Simulation summary

α-cristobalite SiO2(101) at a hydroxyl coverage of 4.9 nm⁻² (one OH per silanol Si), reaction O-SiH2I* + O → O-SiHI* + OH (hydrogen abstraction by a radical; following O-H* + SiH2I2 → O-SiH2I* + HI; the grafted Si is bonded to one O of the surface), slab area 1.63 nm² per cell; RPBE//r2SCAN+rVV10 (remark: not checked against measurements; a spin crossing wasn't calculated; a structure isn't fully relaxed; no saddle was found); overall barrier (largest rise from any state to a later one, desorption included): 0.28 eV
amorphous GaZnO_x (Ga/Zn = 1/5), O atom (bonded to 1 Ga and 3 Zn at 1.85 to 2.22 Å), no defects, quench #3; r²SCAN (remark: such values missed their lab check; a learned potential made the glass); quadrupole coupling C_Q of ¹⁷O: 2.67 MHz; field-gradient asymmetry η: 0.06
a-In-Ga-O (In:Ga = 1:2) containing an Cl_i defect, at a site where it relaxes in charge state -1 to a chloride ion with one Cl–Ga bond of 2.62 Å and two Cl–In bonds of 2.81 and 2.83 Å, Fermi level at the CBM, relative to ½Cl2; HSE (remark: a learned potential made the glass; not checked against measurements; one site in one model); formation energy (charge -1): -0.68 eV
polar orthorhombic (Pca21) Hf0.75Zr0.25O2 with Mg on 6.25% of the cation sites and compensating vacancies on 3.12% of the O sites, unstressed, a single quasi-random Hf23Zr7Mg2O62 supercell, uniform P reversal in which polar and spacer layers trade places; LDA (remark: not checked against measurements); switching barrier: 55.3 meV per formula unit; energy of the reversed state relative to the start, with the dopants left in place: 42.1 meV per formula unit; spontaneous polarization (half the charge switched along c): 48.1 μC/cm²
amorphous InGaZnO_x (In/Ga/Zn molar ratio 2/1/2), Zn atom (bonded to 5 O; 3.84 Å from the defect) at an O vacancy holding one H (charge +1; as H on metal; the missing O was bonded to 1 In, 1 Ga and 1 Zn; nearest metals Ga at 1.9 Å, Zn at 2.2 Å, Zn at 2.7 Å, In at 3.0 Å and Ga at 3.7 Å); HSE06 on r2SCAN geometries (remark: such values missed their lab check; a learned potential made the glass; the sign means little, as η is near 1); quadrupole coupling C_Q of ⁶⁷Zn: -13.2 MHz
amorphous In-Ga-Zn oxide (In:Ga:Zn = 1:3:2), O atom (bonded to 1 In and 2 Ga; 3.98 Å from the defect) at interstitial H (charge -1; as a hydroxyl; nearest metals Zn at 2.4 Å, Zn at 2.4 Å, Zn at 2.4 Å, Ga at 2.6 Å and In at 2.7 Å); r²SCAN (remark: not checked against measurements; a learned potential made the glass; metals trap two of the electrons, and in HSE06 such forms are almost never as stable as charge +1; includes a lasting rearrangement of the glass; without the cell's charged background, about 0.2 eV higher per unit of positive charge; with the core hole its sign may differ); initial-state O 1s binding-energy shift (relative to its element's mean in the defect-free film): 0.12 eV; initial-state O 1s binding-energy shift (relative to the same atom without the defect): -0.33 eV
a 3-atom Al cluster on bare TaC(100), lowest flat-lying form; r2SCAN+rVV10; shortest Al-Al distance within the cluster: 2.99 Å; shortest distance to a surface C atom: 1.99 Å; net Bader charge on the cluster: 1.83 e; net Hirshfeld spin moment on the cluster: 0.0 μB; adhesion energy against the free cluster frozen in this shape (positive if bound): 7.85 eV
reaction 4/3 Al(C2H5)3(g) + NiCp(NO)(g) → NiAl(s) + 1/3 AlCp(g) + 2/3 CpH(g) + 4 C2H4(g) + 5/3 H2(g) + NO(g); CCSD(T) with measured sublimation enthalpies and rev-vdW-DF2's formation energy of the solid; reaction enthalpy at 298 K: 2.80 eV
amorphous Al2O3 with 7.2 OH per nm², F atom (in a molecule with no bond to the surface; bonded to C; one of 8 alike) of intact adsorbed octafluorocyclobutane, coverage 0.90 per nm²; HSE06 ΔSCF on r2SCAN+rVV10 geometries (remark: its lab check passed, but had no case like this; one small patch, and a learned potential made the glass; the surface is metastable, as it has a lower form; a bond of the surface opens); core-level F 1s binding energy (from the vacuum level of the adsorbate-free surface, calibrated to one measured line): 693.42 eV
VSi2 (vanadium disilicide) [No. 180], unsupported (0001) film with a thickness of 1.05 nm, made, 5-layer slab; RPBE on rescaled r2SCAN geometries (remark: not checked against measurements); excess energy over the bulk crystal (0 K): 0.294 eV/atom; excess energy per nominal surface area (0 K): 1.94 J/m²
C on Si's site with added H near the interface of nitrided SiO2 on the polar faces of 4H-SiC, 0.7 Å into 4H-SiC from interface 1, Si face (0001) of 4H-SiC against nitrided SiO2; HSE (remark: one site in one model; not checked against measurements); binding energy (positive if bound) relative to a free H atom (charge -1 before and after): 3.54 eV; binding energy (positive if bound) relative to a free H atom (Fermi level at the CBM of 4H-SiC): 3.52 eV
bare amorphous HfO2, surface Hf atom (bonded to 5 O, and to O of the adsorbate; 1.9 Å below the adsorbate-free surface's top heavy atom) beside reacted EtOH (split into C2H5O (on Hf) and H (on O)), coverage 0.84 per nm²; HSE06 ΔSCF on r2SCAN+rVV10 geometries (remark: its lab check passed, but had no case like this; one small patch, and a learned potential made the glass; its calibration, in a metal, may not carry over; other products may be lower; less sure for a transition metal in a compound); core-level Hf 4f7/2 binding energy (from the vacuum level of the adsorbate-free surface, calibrated to one measured line): 21.58 eV
OsAl [No. 221], vacancy-assisted tantalum migration, begun from Ta on an Os site and an Os vacancy, lowest pair configuration with Ta relocated to an Al site; PBEsol on r2SCAN geometries (remark: the same calculation in r2SCAN missed its lab check; an upper bound); activation energy of diffusion at a fixed vacancy concentration: 2.72 eV
SiH2F* dissociation to SiHF* + H* at the (111) surface of platinum; r2SCAN+rVV10//rev-vdW-DF2 (remark: not checked against measurements); reaction energy (each species adsorbed separately): -1.32 eV
reaction H2O* + O* → 2 OH* on Ni-terminated δ-Ni2Si(100) (axes b < a < c) precovered with 15.3 Si per nm², cell cross-section 1.05 nm^2; harmonic transition-state theory on RPBE//rev-vdW-DF2 (remark: a lower minimum lies just before the saddle); log10 of the forward rate constant in s⁻¹ (200 °C, per site at unit coverages): 13.0; log10 of the forward rate constant in s⁻¹ (300 °C, per site at unit coverages): 13.1; log10 of the forward rate constant in s⁻¹ (400 °C, per site at unit coverages): 13.1
dissociation of adsorbed CH3OH into CH3O* and H* on Ru(0001) carrying 0.6 p-cymene per nm², 1.59 nm² cell, cymene: p-cymene; optB88-vdW//rev-vdW-DF2 (remark: the same calculation in rev-vdW-DF2 missed its lab check on clean surfaces' barriers); activation barrier from the adsorbed reactant: 0.71 eV; reverse activation barrier from the separately adsorbed products: 1.29 eV
second intermediate in the aqueous cleavage of the Ge-O bond of GeF3-OSi(OH)3 (a cluster model of a silicate of Ge) by HF2⁻, 3 further explicit waters, etchant at 1 mol/L, associative path; at this point: adduct; B3LYP-D4/C-PCM; Ge-O distance (bond to the leaving group): 1.856 Å
MoC (molybdenum monocarbide) [No. 187], vacancy-assisted beryllium migration, substitutional on the Mo site, paired with a Mo vacancy, chemical potentials limited by the elemental phases or spontaneous vacancy formation, competing compounds neglected; RPBE on r2SCAN geometries (remark: the same calculation in r2SCAN missed its lab check; diffusion in real samples may be far faster); activation energy of diffusion with equilibrium vacancies (Mo-rich): 7.58 eV; activation energy of diffusion with equilibrium vacancies (C-rich): 7.21 eV
HfSe2/CdCl2 heterostructure (HfSe2 bottom, CdCl2 top), layers parallel, AbC CaB stacking, bottom-up stacking notation, uppercase anions, strained into a commensurate 1×1 cell; LDA (remark: not checked against measurements); energy relative to AbC AbC stacking: 54.79 meV per unit cell; interlayer spacing between the facing atomic planes: 3.564 Å; electrostatic potential step (vacuum above minus below): 92.4 mV
reaction Mo(CH2CHCH2)Cp(CO)2* → Mo(CH2CHCH2)(CO)2* + (Cp)* on Mo(321) precovered with 1.8 (Cp) per nm², cell cross-section 1.67 nm^2; harmonic transition-state theory on r2SCAN+rVV10//rev-vdW-DF2 (remark: the same calculation in rev-vdW-DF2 missed its lab check on clean surfaces' barriers; the barrier may be far too high, as the path may not begin at the reactant's lowest pose; a lower path, on which other bonds change too, may exist; only an estimate, as no saddle converged; may be too fast, as any rise to the separated fragments isn't counted); log10 of the reaction probability per collision from the gas (300 °C, if the layer doesn't block it): 0.0
Nb in place of one Si atom in the top plane of the Ru/Si-terminated CsCl-type RuSi(110) surface; r2SCAN+rVV10 on rescaled rev-vdW-DF2 geometries (remark: the same calculation in rev-vdW-DF2 missed its lab check on pure metals); substitution energy (Nb taken from solid Nb, Si returned to solid Si): 0.48 eV; segregation energy (from the like site 4.2 Å deep, negative if this site is favored): -0.09 eV
Y on Zr's site in amorphous Zr41Si11N48, mean over sites; r²SCAN (remark: not checked against measurements; a learned potential made the glass); substitution energy (against bulk Y and bulk Zr): 0.21 eV
single Nb atom on free-standing monolayer 1H-WSe2 with one Se of the top layer substituted by O; rev-vdW-DF2 on r2SCAN+rVV10 geometries (remark: not checked against measurements; the highest hop lies on one face, not in the crossing; assumes that the spin changes freely; at its deepest site the atom has taken the place of one W, which it pushed off; a lower state that displaces an atom of the sheet isn't counted); barrier to pass through the sheet from its deepest site: 1.72 eV
transition state of the gas-phase reaction RuCp2 + Si(OH)(OSiH3)3 → RuCp(OH) + Si(OSiH3)3(cyclo[CHCHCHCHCH]), singlet path, step 2 of 2; second reactant: a molecular model of a lone silanol; surface modeled: silica; ωB97X-D3(BJ) (remark: another of the model's groups binds in the highest saddle, which may lie too low); Ru-C distance (bond that the reaction breaks): 2.27 Å; Ru-C Mayer bond order (bond that the reaction breaks): 1.01; Si-O distance (bond that the reaction breaks): 2.75 Å; Si-O Mayer bond order (bond that the reaction breaks): 0.09; Ru-O distance (bond that the reaction forms): 2.08 Å; Ru-O Mayer bond order (bond that the reaction forms): 0.54